Computed values

## InGaZnO4 (amorphous, quench rate = 3 K/ps), O atom (bonded to 1 In, 1 Ga and 2 Zn; 2.76 Å from the defect) at an O vacancy (charge +2; the missing O was bonded to 1 In, 1 Ga and 2 Zn; nearest metals Zn at 2.1 Å, Zn at 2.3 Å, In at 2.5 Å, Zn at 3.0 Å and Ga at 3.1 Å)
r2SCAN results
remark: not checked against measurements; a learned potential made the glass; includes a lasting rearrangement of the glass; without the cell's charged background, about 0.2 eV higher per unit of positive charge; with the core hole its sign may differ
initial-state ΔBE(O 1s) vs. the O mean in the defect-free film: 0.93 eV
initial-state chemical shift of the O 1s XPS binding energy from the same atom's defect-free value: 0.62 eV